formula & space group & functional & result \\
\hline
Ba3 Ca1 Sn3 & Cmcm & r2SCAN & Im ε_inter at ħω = 0.5 eV 5.8; Im ε_inter at ħω = 0.75 eV 6.3; Im ε_inter at ħω = 1 eV 13; Im ε_inter at ħω = 1.25 eV 16; Im ε_inter at ħω = 1.5 eV 14; Im ε_inter at ħω = 2 eV 18 \\
Ir1 S4 Y5 & I4/mmm & r2SCAN & Im ε_inter at ħω = 3 eV 6.3; Im ε_inter at ħω = 5 eV 5.9 \\
TiMnGa & P63/mmc & r2SCAN & Im ε_inter at ħω = 0.5 eV 65; Im ε_inter at ħω = 0.75 eV 39; Im ε_inter at ħω = 1 eV 20; Im ε_inter at ħω = 1.25 eV 16; Im ε_inter at ħω = 1.5 eV 20; Im ε_inter at ħω = 2 eV 22 \\
Fe1 Ni4 Rh4 & I4/mmm & r2SCAN & Im ε_inter at ħω = 0.5 eV 138; Im ε_inter at ħω = 0.75 eV 80; Im ε_inter at ħω = 1 eV 57; Im ε_inter at ħω = 1.25 eV 49; Im ε_inter at ħω = 1.5 eV 42; Im ε_inter at ħω = 2 eV 29 \\